Formula	Functional	Diffusion barrier [eV]
oxygen migration along the O–Si⁴⁺–O path in a-SiO₂ (model D, site 60, Si–O–Si angles 127° and 130°)	HSE06 (VASP, on relaxed structures, cutoff ev: 650, fock grid: Accurate)	2.34
S migration along Si³⁺–O–Si⁴⁺ at the Si(110)/SiO₂ interface (model D, across bridge 28, Si–O–Si angle 158°)	HSE06	0.88
B jump along Si⁴⁺–O–Si⁴⁺ (a-SiO₂, structure G, bridge 1, θ(Si–O–Si) = 117°)	HSE06 (CP2K, on relaxed structures, force limit: 0.02)	1.47
As hopping along Si³⁺-O-Si⁴⁺ at a Si(110)/SiO2 interface, model A (across 4: Si-O-Si 129°)	HSE06 (VASP, on relaxed structures, arrangements: 3, test path: True)	0.56
Si diffusion via O–Si⁴⁺–O at the SiO₂/Si(001) interface strained by -0.1% (model B, hop around site 1, ∠Si–O–Si = 123° and 150°)	r2SCAN (VASP, relaxed, arrangements: 3, test path: True)	0.15
O–Si⁴⁺–O migration pathway of germanium around site 17 at the interface between Si(001) and SiO₂ (model A, Si–O–Si angles of 142° and 165°)	HSE06	0.85
P hopping along Si⁰-Si³⁺-O at a Si(110)/SiO2 interface, model C (entry 40: Si-Si 2.34 Å, Si-O-Si 140°)	HSE06 (CP2K, on relaxed structures, auxiliary basis: admm-tz2p, force limit: 0.025)	1.53
H hopping along Si¹⁺-Si²⁺-O at a Si(110)/SiO2 interface, model H (entry 51: Si-Si 2.36 Å, Si-O-Si 144°)	PET-MAD (a learned potential)	1.56